{"compound": "Sr2Pt6AlP", "space_group": "R-3m", "method": "r2SCAN", "remark": "metallic, and in good metals electrons carry most of the heat", "Pugh's ratio B/G": 4.39, "longitudinal acoustic velocity [km s⁻¹]": 3.74, "transverse elastic wave velocity vt [km s⁻¹]": 1.56, "Debye velocity [km s⁻¹]": 1.77, "T_Debye [K]": 193, "κL,min [W/(m·K)]": 0.51}
{"compound": "sodium manganese pyrophosphate (Na₂MnP₂O₇)", "space_group": "P1̄", "method": "r2SCAN+U", "Pugh's ratio B/G": 1.54, "longitudinal acoustic velocity [km s⁻¹]": 5.39, "transverse elastic wave velocity vt [km s⁻¹]": 3.18, "Debye velocity [km s⁻¹]": 3.53, "T_Debye [K]": 458, "κL,min [W/(m·K)]": 1.2}
{"compound": "HfH₂Se", "space_group": "R3m", "method": "r2SCAN", "Pugh's ratio B/G": 1.49, "longitudinal acoustic velocity [km s⁻¹]": 4.89, "transverse elastic wave velocity vt [km s⁻¹]": 2.91, "Debye velocity [km s⁻¹]": 3.22, "T_Debye [K]": 419, "κL,min [W/(m·K)]": 1.1}
{"compound": "RhAl₄Ge", "space_group": "I4₁/amd", "method": "r2SCAN", "remark": "metallic, and in good metals electrons carry most of the heat", "Pugh's ratio B/G": 1.94, "longitudinal acoustic velocity [km s⁻¹]": 6.29, "transverse elastic wave velocity vt [km s⁻¹]": 3.48, "Debye velocity [km s⁻¹]": 3.87, "T_Debye [K]": 444, "κL,min [W/(m·K)]": 1.1}
{"compound": "MgNiRhSn", "space_group": "F4̄3m", "method": "r2SCAN", "remark": "metallic, and in good metals electrons carry most of the heat", "Pugh's ratio B/G": 5.20, "longitudinal acoustic velocity [km s⁻¹]": 4.66, "transverse elastic wave velocity vt [km s⁻¹]": 1.82, "Debye velocity [km s⁻¹]": 2.07, "T_Debye [K]": 249, "κL,min [W/(m·K)]": 0.76}
{"compound": "HfRu₃C", "space_group": "Pm3̄m", "method": "r2SCAN", "remark": "metallic, and in good metals electrons carry most of the heat", "Pugh's ratio B/G": 1.63, "longitudinal acoustic velocity [km s⁻¹]": 6.50, "transverse elastic wave velocity vt [km s⁻¹]": 3.78, "Debye velocity [km s⁻¹]": 4.19, "T_Debye [K]": 526, "κL,min [W/(m·K)]": 1.4}
{"compound": "Ca₃Mg₂Cu₂As₄", "space_group": "P3̄m1", "method": "r2SCAN", "Pugh's ratio B/G": 1.40, "longitudinal acoustic velocity [km s⁻¹]": 5.39, "transverse elastic wave velocity vt [km s⁻¹]": 3.26, "Debye velocity [km s⁻¹]": 3.60, "T_Debye [K]": 387, "κL,min [W/(m·K)]": 0.86}
{"compound": "La₂Bi₄O₉", "space_group": "C2", "method": "r2SCAN", "Pugh's ratio B/G": 2.59, "longitudinal acoustic velocity [km s⁻¹]": 3.80, "transverse elastic wave velocity vt [km s⁻¹]": 1.92, "Debye velocity [km s⁻¹]": 2.15, "T_Debye [K]": 250, "κL,min [W/(m·K)]": 0.65}
{"compound": "thulium pentaphosphide (TmP₅)", "space_group": "P2₁/m", "method": "r2SCAN", "Pugh's ratio B/G": 1.47, "longitudinal acoustic velocity [km s⁻¹]": 5.56, "transverse elastic wave velocity vt [km s⁻¹]": 3.32, "Debye velocity [km s⁻¹]": 3.68, "T_Debye [K]": 404, "κL,min [W/(m·K)]": 0.93}
{"compound": "CaMg₃₀CoO₃₂", "space_group": "P4/mmm", "method": "r2SCAN+U", "Pugh's ratio B/G": 1.28, "longitudinal acoustic velocity [km s⁻¹]": 9.56, "transverse elastic wave velocity vt [km s⁻¹]": 5.91, "Debye velocity [km s⁻¹]": 6.52, "T_Debye [K]": 918, "κL,min [W/(m·K)]": 2.7}
{"compound": "KAgF₅", "space_group": "C2/m", "method": "r2SCAN", "remark": "metallic, and in good metals electrons carry most of the heat", "Pugh's ratio B/G": 1.64, "longitudinal acoustic velocity [km s⁻¹]": 3.59, "transverse elastic wave velocity vt [km s⁻¹]": 2.08, "Debye velocity [km s⁻¹]": 2.31, "T_Debye [K]": 280, "κL,min [W/(m·K)]": 0.72}
{"compound": "LaScGe", "space_group": "I4/mmm", "method": "r2SCAN", "remark": "metallic, and in good metals electrons carry most of the heat", "Pugh's ratio B/G": 1.50, "longitudinal acoustic velocity [km s⁻¹]": 4.73, "transverse elastic wave velocity vt [km s⁻¹]": 2.81, "Debye velocity [km s⁻¹]": 3.11, "T_Debye [K]": 312, "κL,min [W/(m·K)]": 0.65}
{"compound": "La₂Ir₃Ge", "space_group": "R3̄m", "method": "r2SCAN", "remark": "metallic, and in good metals electrons carry most of the heat", "Pugh's ratio B/G": 4.75, "longitudinal acoustic velocity [km s⁻¹]": 3.87, "transverse elastic wave velocity vt [km s⁻¹]": 1.57, "Debye velocity [km s⁻¹]": 1.78, "T_Debye [K]": 198, "κL,min [W/(m·K)]": 0.55}
{"compound": "Mg₂Pd₃Zn₄", "space_group": "C2/m", "method": "r2SCAN", "remark": "metallic, and in good metals electrons carry most of the heat", "Pugh's ratio B/G": 2.84, "longitudinal acoustic velocity [km s⁻¹]": 4.56, "transverse elastic wave velocity vt [km s⁻¹]": 2.23, "Debye velocity [km s⁻¹]": 2.51, "T_Debye [K]": 304, "κL,min [W/(m·K)]": 0.83}
{"compound": "hcp lanthanum", "method": "r2SCAN", "remark": "metallic, and in good metals electrons carry most of the heat", "Pugh's ratio B/G": 1.64, "longitudinal acoustic velocity [km s⁻¹]": 2.58, "transverse elastic wave velocity vt [km s⁻¹]": 1.50, "Debye velocity [km s⁻¹]": 1.66, "T_Debye [K]": 146, "κL,min [W/(m·K)]": 0.27, "expt.": "La (hexagonal, P63/mmc): Debye temperature = 135 K; La (α, P63/mmc): longitudinal speed of sound = 2770 m/s, or 2.77 km/s, transverse speed of sound = 1540 m/s"}
{"compound": "Ge3Se4", "space_group": "C2/m", "method": "r2SCAN", "remark": "metallic, and in good metals electrons carry most of the heat", "Pugh's ratio B/G": 2.18, "longitudinal acoustic velocity [km s⁻¹]": 3.87, "transverse elastic wave velocity vt [km s⁻¹]": 2.07, "Debye velocity [km s⁻¹]": 2.31, "T_Debye [K]": 242, "κL,min [W/(m·K)]": 0.55}
{"compound": "MnU₂N₃", "space_group": "Immm", "method": "r2SCAN", "remark": "metallic, and in good metals electrons carry most of the heat", "Pugh's ratio B/G": 1.86, "longitudinal acoustic velocity [km s⁻¹]": 5.19, "transverse elastic wave velocity vt [km s⁻¹]": 2.90, "Debye velocity [km s⁻¹]": 3.23, "T_Debye [K]": 410, "κL,min [W/(m·K)]": 1.1}
{"compound": "Bi₂₅GaO₃₉", "space_group": "P1", "method": "r2SCAN", "Pugh's ratio B/G": 1.58, "longitudinal acoustic velocity [km s⁻¹]": 3.14, "transverse elastic wave velocity vt [km s⁻¹]": 1.84, "Debye velocity [km s⁻¹]": 2.04, "T_Debye [K]": 238, "κL,min [W/(m·K)]": 0.58}
{"compound": "TiSn₇O₁₆", "space_group": "Immm", "method": "r2SCAN", "Pugh's ratio B/G": 2.10, "longitudinal acoustic velocity [km s⁻¹]": 7.21, "transverse elastic wave velocity vt [km s⁻¹]": 3.89, "Debye velocity [km s⁻¹]": 4.34, "T_Debye [K]": 567, "κL,min [W/(m·K)]": 1.6}
{"compound": "AgIn₂AsSe₂", "space_group": "I4̄m2", "method": "r2SCAN+rVV10", "Pugh's ratio B/G": 3.41, "longitudinal acoustic velocity [km s⁻¹]": 3.68, "transverse elastic wave velocity vt [km s⁻¹]": 1.69, "Debye velocity [km s⁻¹]": 1.90, "T_Debye [K]": 187, "κL,min [W/(m·K)]": 0.43}
{"compound": "Y3Mg3IrCu2", "space_group": "P-62m", "method": "r2SCAN", "remark": "metallic, and in good metals electrons carry most of the heat", "Pugh's ratio B/G": 2.96, "longitudinal acoustic velocity [km s⁻¹]": 4.21, "transverse elastic wave velocity vt [km s⁻¹]": 2.03, "Debye velocity [km s⁻¹]": 2.28, "T_Debye [K]": 245, "κL,min [W/(m·K)]": 0.60}
{"compound": "AgBi(SO₄)₂", "space_group": "R3̄", "method": "r2SCAN", "Pugh's ratio B/G": 2.61, "longitudinal acoustic velocity [km s⁻¹]": 3.57, "transverse elastic wave velocity vt [km s⁻¹]": 1.80, "Debye velocity [km s⁻¹]": 2.01, "T_Debye [K]": 255, "κL,min [W/(m·K)]": 0.72}
{"compound": "Sc₂InO", "space_group": "Cmcm", "method": "r2SCAN", "remark": "metallic, and in good metals electrons carry most of the heat", "Pugh's ratio B/G": 2.18, "longitudinal acoustic velocity [km s⁻¹]": 5.52, "transverse elastic wave velocity vt [km s⁻¹]": 2.95, "Debye velocity [km s⁻¹]": 3.29, "T_Debye [K]": 378, "κL,min [W/(m·K)]": 0.94}
{"compound": "CaLa₂Mg₆", "space_group": "P6/mmm", "method": "r2SCAN", "remark": "metallic, and in good metals electrons carry most of the heat", "Pugh's ratio B/G": 1.54, "longitudinal acoustic velocity [km s⁻¹]": 4.46, "transverse elastic wave velocity vt [km s⁻¹]": 2.63, "Debye velocity [km s⁻¹]": 2.92, "T_Debye [K]": 284, "κL,min [W/(m·K)]": 0.58}